LiNbO3-type SnZnO₃ | the Wannier-Mott model (on r2SCAN's masses and permittivity) (remark: by the Wannier-Mott model) | computed exciton binding energy included in the optical gap: 0.15 eV
tetragonal magnesium mercury zinc sulfide Mg₂HgZnS₄ (I4̄2m) | the Wannier-Mott model (on r2SCAN's masses and permittivity) (remark: by the Wannier-Mott model) | computed exciton binding energy included in the optical gap: 0.08 eV
tetragonal potassium gallium telluride KGaTe₂ (I4̄2d) | the Wannier-Mott model (on r2SCAN's masses and permittivity) (remark: by the Wannier-Mott model) | computed exciton binding energy included in the optical gap: 0.07 eV
tetragonal ordered Cd₀.₂Zn₀.₈S (I4̄) | the Wannier-Mott model (on r2SCAN's masses and permittivity) (remark: by the Wannier-Mott model) | computed exciton binding energy included in the optical gap: 0.06 eV
trigonal barium magnesium antimonide BaMg₂Sb₂ (P3̄m1) | the Wannier-Mott model (on r2SCAN's masses and permittivity) (remark: by the Wannier-Mott model) | computed exciton binding energy included in the optical gap: 0.06 eV
orthorhombic yttrium gallium nitride YGaN₂ (Pmc2₁) | the Wannier-Mott model (on r2SCAN's masses and permittivity) (remark: by the Wannier-Mott model) | computed exciton binding energy included in the optical gap: 0.07 eV
MgGeAs2 (I-42d) | the Wannier-Mott model (on r2SCAN's masses and permittivity) (remark: by the Wannier-Mott model) | computed exciton binding energy included in the optical gap: 0.01 eV
rhombohedral scandium indium telluride ScInTe₃ (R3m) | the Wannier-Mott model (on r2SCAN's masses and permittivity) (remark: by the Wannier-Mott model) | computed exciton binding energy included in the optical gap: 0.02 eV